First-principles data

Crystal, Symmetry, Case, Method, Remark, Result
SrPdH2, R-3m, -, DFT-PBEsol, -, cell volume per atom 16.6 A^3/atom
Na2HgTe, Fm-3m, -, DFT-HSE06, -, cell volume per atom 27.9 A^3/atom
Si3Ge5, Pmm2, -, HSEsol, -, calculated energy gap 0.91 eV
scheelite-type ScVO4, I4_1/a, +1.5% biaxial strain in the (001) plane, r2SCAN+D3(BJ), -, E_strain 5.021 meV atom⁻¹; avg. in-plane stress (+ = tension) 5.047 GPa
YLuAt6, Amm2, -, r2SCAN+D3(BJ), -, average distance from Y to its 6 nearest neighbors 3.145 Å
Al6PSb5, Pmm2, -, DFT-r2SCAN, -, average electron effective mass 0.28 m_e
Ag2HfWO6, R-3, -, DFT-PBEsol, without LO-TO splitting, maximum zone-center phonon frequency (no LO-TO splitting) 881 1/cm
InGaAl3Sb5, R3m, -, DFT-PBEsol, -, "c44 24.26 GPa; ν (Hill average) 0.271; theoretical Vickers hardness (H_v, empirical model) 4.144 GPa; longitudinal sound velocity v_l (polycrystalline) 4.254 km s⁻¹; transverse wave speed c_T in a polycrystalline solid 2.385 km s⁻¹; elastic Debye temperature θ_D 254.1 K"
Ba2InO3Br, P4/nmm, +2% biaxial strain in the (001) plane, DFT-HSE06, -, calculated minimum direct band gap 3.622 eV
CaMnBr5Cl, P1, -, DFT-r2SCAN, -, calculated energy gap 0.74 eV
Nb10CoRh, C2/m, -, DFT-r2SCAN, -, DOS within ~0.4 eV of E_F 0.889 states/eV per atom
BaAu2Zn2, I4/mmm, -, r2SCAN+SOC, -, formation enthalpy -0.55 eV atom⁻¹